DFT results

Within HSE, Ba2Sr2Bi2O [I4/mmm, no. 139] is found to have a density of 5.982 g/cm³, a mean distance to the nearest neighbour of 2.963 Å, a lattice constant a of 5.211 Å, a lattice constant c of 18.07 Å, a mean distance from Ba to its nearest neighbour of 2.606 Å and a mean distance from Sr to its nearest neighbour of 3.109 Å. Within GGA-PBEsol, ScIn2Te2S2 [Cm, no. 8] is found to have a density of 5.431 g/cm³, a mean distance to the nearest neighbour of 2.707 Å, a lattice constant a of 13.31 Å, a lattice constant b of 3.919 Å, a lattice constant c of 7.026 Å and a β of the conventional cell of 97.64 °. Be4TeO3 [Amm2, no. 38] was studied in r²SCAN, where its density equals 4.193 g/cm³, its mean distance to the nearest neighbour equals 1.743 Å, its lattice constant a equals 3.166 Å, its lattice constant b equals 6.619 Å, its lattice constant c equals 8.000 Å and its mean distance from O to its 4 nearest neighbours equals 1.775 Å. gallium niobate (GaNbO4) [F-43m, no. 216] (+1.5% uniaxial strain parallel to [110]) was studied in r²SCAN, where its density equals 2.506 g/cm³, its mean distance to the nearest neighbour equals 1.821 Å, its shortest distance from Nb to its first shell of neighbours equals 1.832 Å, its longest distance from Nb to its first shell of neighbours equals 1.839 Å and its mean transverse strain equals -0.616 %. Within r2SCAN+D3(BJ), Rh3P3I5Br [P31m, no. 157] is found to have a density of 6.140 g/cm³, a mean distance to the nearest neighbour of 2.463 Å, a lattice constant a of 6.428 Å, a lattice constant c of 8.435 Å and a mean distance from the Br site to its 3 nearest neighbours of 2.680 Å. dimanganese phosphide (Mn2P) [P4/nmm, no. 129] was studied in GGA-PBEsol (remark: not the ground state), where its density equals 6.863 g/cm³, its mean distance to the nearest neighbour equals 2.267 Å, its lattice constant a equals 3.380 Å, its lattice constant c equals 5.964 Å and its mean distance from the P site to its 9 nearest neighbours equals 2.367 Å. Experiment gives Mn2P (phase not stated) a density of 6.32 g/cm³ (hexagonal). BiSb3P4Se4 [P1] was studied in r2SCAN+D3(BJ), where its density equals 4.955 g/cm³, its mean distance to the nearest neighbour equals 2.363 Å, its lattice constant a equals 6.246 Å, its lattice constant b equals 7.598 Å, its lattice constant c equals 8.206 Å and its mean distance from the Se site to its first shell of neighbours equals 2.281 Å. Within r²SCAN, ScGe [Pnma] is found to have a density of 5.128 g/cm³, a mean distance to the nearest neighbour of 2.664 Å, a lattice constant a of 7.483 Å, a lattice constant b of 3.749 Å, a lattice constant c of 5.428 Å and a mean distance from the Sc site to its 7 nearest neighbours of 2.869 Å. K3Cu2AgC6 [C2/m, no. 12] was studied in r²SCAN, where its density equals 2.573 g/cm³, its mean distance to the nearest neighbour equals 1.858 Å, its lattice constant a equals 11.74 Å, its lattice constant b equals 6.020 Å, its lattice constant c equals 7.847 Å and its β of the conventional cell equals 99.02 °. Mg3Zn3SiO8 [C2/m] was studied in r²SCAN, where its density equals 4.811 g/cm³, its mean distance to the nearest neighbour equals 1.960 Å, its lattice constant a equals 8.359 Å, its lattice constant b equals 8.380 Å, its lattice constant c equals 5.911 Å and its β of the conventional cell equals 134.9 °. MgCd4TeS4 [Imm2, no. 44] was studied in r²SCAN, where its density equals 4.548 g/cm³, its mean distance to the nearest neighbour equals 2.537 Å, its lattice constant a equals 4.238 Å, its lattice constant b equals 21.10 Å, its lattice constant c equals 5.958 Å and its mean distance from Te to its 4 nearest neighbours equals 2.773 Å. Ga5Al3Sb4As4 [Amm2] was studied in HSE, where its density equals 4.868 g/cm³, its mean distance to the nearest neighbour equals 2.533 Å, its lattice constant a equals 4.184 Å, its lattice constant b equals 16.74 Å, its lattice constant c equals 11.85 Å and its mean distance from Sb to its 4 nearest neighbours equals 2.625 Å. RbPCl3F [P1, no. 1] was studied in GGA-PBEsol, where its density equals 2.256 g/cm³, its mean distance to the nearest neighbour equals 2.223 Å, its lattice constant a equals 5.222 Å, its lattice constant b equals 5.262 Å, its lattice constant c equals 7.665 Å and its mean distance from the P site to its first shell of neighbours equals 1.599 Å. calcium orthogermanate (Ca2GeO4) [Ama2, no. 40] was studied in r²SCAN, where its density equals 3.857 g/cm³, its mean distance to the nearest neighbour equals 1.898 Å, its lattice constant a equals 7.644 Å, its lattice constant b equals 8.578 Å and its lattice constant c equals 5.693 Å. In the lab, Ca2GeO4 (α) shows a density of 3.62 g/cm³. HfAu4Zn [Cmmm, no. 65] was studied in GGA-PBEsol, where its density equals 16.73 g/cm³, its mean distance to the nearest neighbour equals 2.808 Å, its lattice constant a equals 4.851 Å, its lattice constant b equals 8.680 Å, its lattice constant c equals 4.864 Å and its mean distance from the Zn site to its 10 nearest neighbours equals 2.834 Å. Within r²SCAN, ScY2AlN4 [P2/m, no. 10] is found to have a density of 5.159 g/cm³, a mean distance to the nearest neighbour of 2.261 Å, a lattice constant a of 5.657 Å, a lattice constant b of 3.259 Å, a lattice constant c of 5.690 Å and a β of the conventional cell of 110.2 °.